Calculated properties

According to r2SCAN+SOC, K3Ag3Ta2S8 (potassium silver tantalum sulfide) (space group C2/c, monoclinic) has a spin splitting of the valence band of 0.00 meV, a linear-in-k valence-band spin-splitting parameter of 0.00 eV Å, a CB spin splitting of 0.00 meV and a conduction-band spin-splitting constant α of 0.00 eV Å.
According to r2SCAN+SOC, ABW-type ZnCsPO4 (space group P2_1/c, monoclinic) has a spin splitting of the valence band of 0.00 meV, a linear-in-k valence-band spin-splitting parameter of 0.00 eV Å, a CB spin splitting of 0.00 meV and a conduction-band spin-splitting constant α of 0.00 eV Å.